We ran r2SCAN+rVV10 shifted to the HSE06 gap on Fr$_{2}$O$_{2}$Pt (I4/mmm) and found that its direct absorption onset at α = 1 μm⁻¹ is 2.94 eV, its computed blueshift of the absorption onset from the bandgap is 0.02 eV, its direct absorption onset at α = 10 μm⁻¹ is 2.98 eV, its direct absorption coefficient at 589 nm is 0.00 per μm and its ideal solar cell efficiency for a 0.5 μm thick absorber with direct absorption only is 2.0 %.
When Br$_{3}$CdClRb$_{2}$ (Immm) is calculated with r2SCAN + SOC, the spin splitting ΔE$_{VB}$ is 0.00 meV, the k-linear spin-splitting coefficient of the valence band is 0.00 eV Å, the spin splitting of the conduction band is 0.00 meV and the spin-splitting parameter α of the conduction band is 0.00 eV Å.
We ran DFT-r2SCAN on YScMgAl (F-43m) and found that its imaginary part of the interband dielectric function at 3 eV is 12 and its imaginary part of the interband dielectric function at 5 eV is 7.6.
When BaI$_{6}$O$_{18}$Zr (P$\bar{1}$) is calculated with DFT-r2SCAN, the computed smallest valence-to-conduction band separation at the same k-point is 3.88 eV and the computed band gap including spin-orbit coupling is 3.80 eV.